Simulation summary

Within r²SCAN on r²SCAN+rVV10 geometries, an unsupported 6-cation-layer ZrO$_{2}$ (001) slab cleaved from the monoclinic P21/c phase (with 1 adsorbed HF per face in a 27 Å² surface unit cell) (remark: not checked against measurements) is found to have a surface energy γ (mean of both faces, relative to the crystal and free HF at 0 K) of 0.10 J/m^2, an energy above the monoclinic bulk (space group P21/c), with HF referenced to the free molecule at 0 K of 29.2 meV per cation and an average adsorption energy E$_{ads}$ per HF molecule, referenced to the clean slab (negative if favourable) of -2.471 eV.